DFT results

Calculations on TlCu2NbS4 (Ama2) with DFT-LDA yield a CBM effective mass of 1.06 m₀.

Calculations on ZnSeF (C2) (+0.8% biaxial strain in the (001) plane) with r2SCAN+D3(BJ)-ATM yield a strain energy per atom of 0.508 meV per atom and a mean in-plane normal stress in the tension-positive convention of 0.498 GPa.

Calculations on hexagonal CaNi3Al2 (P6/mmm) (at 8 GPa) with DFT-LDA yield a computed VBM–CBM gap of 0.00 eV.

With HSE06 hybrid DFT, we obtain for wurtzite manganese(II) oxide (remark: not the ground state) a highest spin moment of any atom of 4.315 μB. In the lab, MnO (Fm-3m) shows an ordered moment of 4.58 μB (for Mn).

Calculations on hexagonal PdAg (P-6m2) with DFT (PBEsol) yield a basal-plane ρλ of 7.553 10⁻¹⁶ Ω m² and a ρλ figure of merit for c-axis transport of 12.75 10⁻¹⁶ Ω m².

With PET-OMAD-S (machine-learned potential), we obtain for rhombohedral Sc3In3GaN7 (R3m) a formation energy from the elements of -0.82 eV per atom.

With HSE06 hybrid DFT, we obtain for tetragonal Hf2GeN4 (I-42d) a computed VBM–CBM gap of 2.77 eV.

Calculations on tetragonal ScZrTaO6 (P42nm) (-2.4% biaxial strain in the (001) plane) with HSE06 hybrid DFT yield a computed direct gap E_g,dir of 5.116 eV and a mean in-plane normal stress in the tension-positive convention of -9.376 GPa.

Calculations on tetragonal HfPd2Al (P4/mmm) with LAK yield an atomic volume of 16.7 Å^3/atom.

With DFT (PBEsol), we obtain for Pt2CuSi (P4/mmm) a lowest optical phonon frequency at Γ (imaginary shown as negative) of 53.17 cm-1, an ab-plane electron-phonon resistivity at 300 K of 17.93 micro-ohm cm, a phonon-limited electrical resistivity ρ_c at 300 K of 14.09 micro-ohm cm, an electron-phonon coupling constant λ of 0.567 and an electronic MFP λ_e (T = 300 K) of 7.740 nm.

With HSE06 hybrid DFT, we obtain for tetragonal MgIn2ZrN4 (I-42m) a computed direct gap E_g,dir of 3.013 eV.

With DFT (PBEsol), we obtain for tetragonal Pb4CGe3 (P-4m2) a computed VBM–CBM gap of 0.00 eV.